NbWMo4 [Cmm2], (010) surface, 8.9 Å film
functional: r2SCAN+SOC
work function: 4.6 eV

PdRh2La2 [Immm], (100) surface, 4.6 Å thick film
functional: r2SCAN+SOC
work function: 3.0 eV

W6Ag [C2/m], (110) surface, 8.1 Å film
functional: r2SCAN+rVV10
work function: 4.1 eV

half-Heusler RhHfAs [F-43m], (110) surface, 10.6 Å thick film
functional: DFT (PBEsol)
work function: 4.1 eV

Co7V3 [C2/m], (100) surface, 18.6 Å thick film
functional: HSE06 hybrid DFT
remark: doubtful: the cells may be in different spin or electronic states, so their differences needn't come from the stated change
work function: 3.7 eV

BaY3Ru, (001) film, about 13 Å thick (on the ordered crystal's own axes), with La for the outermost Ba
functional: vdW-DF-cx
remark: doubtful
work function: 2.2 eV

AgAuS2 [C2/m], (010) surface, 5.4 Å film
functional: r2SCAN meta-GGA
work function: 5.4 eV

Al3CuIr2Ru2 [R-3m], (10-10) surface, 6.1 Å thick film
functional: r2SCAN meta-GGA
work function: 4.7 eV

PdMoV2 [P4/mmm], (110) surface, 4.3 Å thick film
functional: r2SCAN meta-GGA
work function: 4.4 eV

Sn2Al2La3 [Immm], (010) surface, 9.1 Å thick film
functional: HSE06 hybrid DFT
work function: 3.5 eV

RbO8 [C2/m], (100) surface, 10.5 Å thick film
functional: TM
work function: 4.8 eV

ZrLaTe3 [C2/m], (110) surface, 7.8 Å thick film
functional: DFT (PBEsol)
work function: 4.5 eV

B2 ZrCo [Pm-3m], (110) surface, 13.3 Å film
functional: r2SCAN meta-GGA
remark: not the ground state
work function: 3.9 eV

Mg2Cr2O7 [C2/m], (110) surface, 4.9 Å film
functional: r2SCAN meta-GGA
work function: 5.4 eV

Sn3Cu2 [R-3c], (0001) surface, 10.5 Å thick film
functional: DFT (PBEsol)
work function: 4.3 eV

ZnNi8Co2 [C2/m], (100) surface, 6.1 Å thick film
functional: DFT (PBEsol)
work function: 4.6 eV

Y6C2N [C2/m], (010) surface, 3.5 Å film
functional: DFT-LDA
remark: doubtful
work function: 1.8 eV

Pd13Rh2 [P-1], (001) surface, 7.6 Å thick film
functional: r2SCAN meta-GGA
work function: 4.7 eV

SrPd2Au4 [I4/mmm], (100) surface, 10.4 Å film
functional: HISS
work function: 4.6 eV

Nb2Ti2CN3 [P4/mmm], (110) surface, 10.8 Å thick film
functional: r2SCAN meta-GGA
work function: 3.0 eV

ZnCuPd3 [Cmcm], (001) surface, 6.1 Å thick film
functional: DFT (PBEsol)
work function: 5.1 eV

MoTaS3Se [Cm], 2D sheet, thickness of 2 layers
functional: r2SCAN+D3(BJ)
remark: doubtful
work function: 5.9 eV

GaCuAu2Sc4 [R-3m], (11-20) surface, 9.4 Å thick film
functional: DFT (PBEsol)
work function: 3.7 eV

Nb2Si [I4/mcm], (101) surface, 3.9 Å thick film
functional: HSE06 hybrid DFT
work function: 4.0 eV

SnCo, (10-10) slab, approx. thickness 10 Å, Si instead of the outermost Sn
functional: DFT (PBEsol)
work function: 4.9 eV

Cu2NiMg4 [R-3m], (0001) surface, 21.0 Å thick film
functional: HSE06 hybrid DFT
work function: 3.4 eV

NiPtRu2 [R3m], (11-20) surface, 5.3 Å thick film
functional: DFT (PBEsol)
work function: 4.8 eV

perovskite rubidium copper trifluoride [I4/mcm], (100) surface, 11.8 Å thick film
functional: DFT (PBEsol)
work function: 6.0 eV

Cu5AgNi2 [Pmm2], (110) surface, 8.3 Å thick film
functional: HSE06 hybrid DFT
work function: 4.6 eV

Nb3Ta4 [R-3m], (0001) surface, 6.6 Å thick film
functional: DFT-LDA
work function: 4.0 eV

Ti2HfTe6 [P-31m], 2D sheet, 1L
functional: HISS
work function: 4.7 eV

BiTeSe4 [P-1], sheet, 3 layers
functional: rVV10
work function: 5.9 eV